First-principles data

r2SCAN ΔSCF on r2SCAN+rVV10 geometries run on hydroxylated wurtzite ZnO(0001) surface with 5.6 OH per nm² in bridge sites, surface Zn atom (bonded to 4 O; 1.3 Å below the adsorbate-free surface's top heavy atom; Zn-O 1.97 to 2.08 Å; one of 2 alike) beside reacted SiH4 (split into SiH3 (on O) and H (on Zn)), θ = 0.92 nm⁻² (remark: its lab check passed, but had no case like this; the slab has an unscreened polarization field; other products may be lower) finished: final-state term of ΔEB(Zn 2p3/2) relative to the substrate peak = 0.24 eV